DFT results

Formula; Case; Functional; Remark; Result
hydroxylated α-cristobalite SiO2(101) with 4.9 single silanols per nm²; reaction O-H* + WF6 → O-WF5* + HF (first ligand exchange), 1.63 nm² cell; RPBE//r²SCAN+rVV10; not checked against measurements; "adsorption energy before reaction (negative if bound) 0.21 eV; reaction energy (from the separated reactants to the separated products) 0.13 eV; reaction energy (from the separated reactants to the separated products, at the best site found) 0.11 eV; reaction energy (from the separated reactants to the adsorbed products, before desorption) 0.64 eV; desorption energy of the gaseous product -0.50 eV"
Cl-terminated Si(100)-(2×1) (one Cl per dimer atom); "etch step (*O)(*Si)(*SiCl)SiCl + Cl2(g) → (*O)(*Si)SiCl2 + *SiCl2 (Cl2 breaking the Si-Si dimer bond; O inserted in one of its back bonds), 1.18 nm² cell"; rev-vdW-DF2//r²SCAN+rVV10; not checked against measurements; adsorption energy before reaction (negative if bound) -0.21 eV
In-adatom-stabilized clean InN(0001)-(2×2) surface; "reaction SiH4(g) → SiH3* + H* (dissociative adsorption; SiH3 goes to the In adatom and H to the In rest atom) at an adatom and the nearest rest atom (bare In and bare In), 1.30 nm² cell"; r²SCAN+rVV10; not checked against measurements; adsorption energy before reaction (negative if bound) -0.42 eV
Ge(100)-(2×1):Cl with one Cl on each dimer atom; "etch step (*Ge)GeCl3 + Cl(g) → *Ge• + GeCl4(g) (Cl• breaking the last Ge-Ge back bond; once the site has reacted with 2 Cl2), 1.28 nm² cell"; r²SCAN+rVV10; "not checked against measurements; includes the strain of a crowded layer; without the halogen atom's spin-orbit coupling"; "adsorption energy before reaction (negative if bound) -0.33 eV; reaction energy (from the separated reactants to the separated products) -3.18 eV; reaction energy (from the separated reactants to the adsorbed products, before desorption) -3.52 eV"
clean (001) surface of silicon with 2×1 periodicity; "reaction SiH3Cl(g) → SiH2Cl* + H* (dissociative adsorption; SiH2Cl goes to the Ge atom and H to the Si atom) at neighbouring atoms of two dimers in one row (bare Si and bare Ge), 2.36 nm² cell"; RPBE//r²SCAN+rVV10; not checked against measurements; adsorption energy before reaction (negative if bound) 0.15 eV
pristine α-MoO3(010); etch step ClF3(g) → ClF2 (on 1 O) + F (on 1 Mo) (ClF3 breaking its Cl-F bond), 1.29 nm² cell; rev-vdW-DF2//r²SCAN+rVV10; "not checked against measurements; the slab may be too thin"; "adsorption energy before reaction (negative if bound) -0.25 eV; reaction energy (from the separated reactants to the product) 0.18 eV"
clean Mo(110); reaction H2 → H* + H* (dissociative adsorption), 1.12 nm² cell; r²SCAN+rVV10; not checked against measurements; "adsorption energy before reaction (negative if bound) -0.50 eV; reaction energy (from the separated reactants to the product) -1.63 eV"
β-Si3N4(0001) with 6.0 NH2 and 6.0 NH per nm²; "reaction N-GaEt2* + NH3 → N-GaEt(NH2)* + C2H6 (co-reactant's ligand exchange; following N-H* + GaEt3 → N-GaEt2* + C2H6; the grafted Ga is bonded to one N and one NH2 of the surface), 1.50 nm² cell"; r²SCAN+rVV10; not checked against measurements; "adsorption energy before reaction (negative if bound) -0.44 eV; reaction energy (from the separated reactants to the separated products) -0.70 eV; reaction energy (from the separated reactants to the separated products, at the best site found) -0.82 eV; reaction energy (from the separated reactants to the adsorbed products, before desorption) -0.92 eV; desorption energy of the gaseous product 0.22 eV"
clean Co(0001); reaction Mo(CO)6 → Mo(CO)5* + CO* (dissociative adsorption), 0.84 nm² cell; r²SCAN+rVV10; not checked against measurements; "adsorption energy before reaction (negative if bound) -2.74 eV; reaction energy (from the separated reactants to the product) -2.86 eV"
unmodified (001) face of monoclinic-phase HfO2; "etch step *HfCl + HCl(g) → *HfCl-Cl + H (on 1 O) (HCl splitting its H-Cl bond; once the site has reacted with 1 HCl), 1.06 nm² cell"; r²SCAN+rVV10; "not checked against measurements; the surface is metastable, as it has a lower form"; "adsorption energy before reaction (negative if bound) -0.30 eV; reaction energy (from the separated reactants to the product) -1.12 eV"
fluorinated (10-10) facet of wurtzite-phase ZnO carrying 11.9 F per square nanometre; ligand transfer F* + AlCl(CH3)2 → Cl* + AlF(CH3)2, which hands Cl to a top Zn atom (originally bonded to 4 F and 1 O), 1.34 nm² cell; HSE06-D3(BJ)//r²SCAN+rVV10; "not checked against measurements; the surface is metastable, as it has a lower form"; "adsorption energy before reaction (negative if bound) -1.95 eV; reaction energy (from the separated reactants to the separated products) -0.84 eV; reaction energy (from the separated reactants to the adsorbed products, before desorption) -2.49 eV; desorption energy of the gaseous product 1.65 eV"
otherwise H-covered (0001) surface of 4H-SiC; "reaction N2(g) → N2* (addition to dangling bonds; one N atom bonds to each site) at two neighbouring top atoms (bare Si and bare Si), 0.98 nm² cell"; RPBE//r²SCAN+rVV10; "not checked against measurements; its electronic state is in doubt"; "adsorption energy before reaction (negative if bound) 0.04 eV; reaction energy (from the separated reactants to the product) -0.21 eV"